Computed values

bare monoclinic-phase HfO2 (-111) substrate, surface Hf atom (bonded to 6 O and 2 H, and to B of the adsorbate; 1.3 Å below the adsorbate-free surface's top heavy atom) beside reacted B2H6 (rearranged), coverage 0.76 per nm²
functional: r2SCAN on r2SCAN+rVV10 geometries
remark: other products may be lower
Bader effective charge of hafnium in the ground state: 2.62 e
Bader charge on core-ionised Hf, counting the hole's positive charge: 2.73 e